DFT results

| crystal | symmetry | method | result |
|---|---|---|---|
| rhombohedral FeMgBi2O6 | R3 | r2SCAN+U | Bi 6s orbital occupancy per atom 1.7; occupied Bi 6s band centre relative to the VBM -8.59 eV; Bi 6p orbital occupancy per atom 1.3; occupied Bi 6p band centre relative to the VBM -4.02 eV; Fe 3d orbital occupancy per atom 5.6; occupied Fe 3d band centre relative to the VBM -5.82 eV |
| tetragonal Al3GaNi2 | P-4m2 | r2SCAN | lightness in the CIE L*a*b* color space 77; a* (CIELAB colour) 11; yellowness (b*) 14; chroma (C*ab) 18 |
| tetragonal La2CaS4 | I-42d | r2SCAN + spin-orbit coupling | valence-band spin-splitting energy 0.00 meV; SOC-induced conduction-band spin splitting 0.00 meV |
| Hf4IrAs | P4/mcc | r2SCAN | As 4p orbital occupancy per atom 3.6; mean energy of the filled arsenic 4p states measured from the Fermi level -4.38 eV |
| orthorhombic Pd5Ba2Si4 | Fmmm | r2SCAN | average net Bader charge per Ba atom 1.30 e; average net Bader charge per Pd atom -0.80 e; average net Bader charge per Si atom 0.34 e |
| monoclinic CdCa2TeO6 | P21/c | r2SCAN + spin-orbit coupling | valence-band spin-splitting energy 0.00 meV; linear-in-k valence-band spin-splitting parameter 0.00 eV Å; SOC-induced conduction-band spin splitting 0.00 meV; spin-splitting parameter α of the conduction band 0.00 eV Å |
| tetragonal KBr2F | P4/mmm | r2SCAN+rVV10 | ΔEf -1.46 eV per atom |
| orthorhombic Sn3InMg4 | Pmmm | r2SCAN | unscreened Drude plasma energy 8.74 eV; lowest principal unscreened plasma frequency 7.77 eV; lowest plasmon excitation energy 12.54 eV; negative of the ratio of the real to the imaginary part of the permittivity at 633 nm 0.57; total solar absorptance of an opaque surface 19 %; T_vis of a 10 nm film 17 % |
| monoclinic Ag2NiLa8 | C2/m | r2SCAN | optical absorption per unit volume of a small spherical particle in water between 400 and 700 nm 18 μm²/μm³; optical absorption per unit volume of a small spherical particle in water between 700 and 1350 nm 3.7 μm²/μm³ |
| monoclinic UHgI4 | C2/c | r2SCAN+rVV10 | ΔEf -0.81 eV per atom |
| monoclinic CuSrN | C2/c | r2SCAN | electron effective mass for density of states calculations 0.27 m_e; conduction-band effective DOS at room temperature 3.6e+18 cm⁻³; energy separation to the next conduction band 0.31 eV; mh 2.3 m_e; hole density-of-states effective mass 3.2 m_e; VB effective density of states at room temperature 1.4e+20 cm⁻³ |
| tetragonal ZnAg4 | I4/m | r2SCAN | optical reflectivity R at 450 nm 66 %; optical reflectivity R at 550 nm 94 %; optical reflectivity R at 633 nm 96 %; optical reflectivity R at 650 nm 96 % |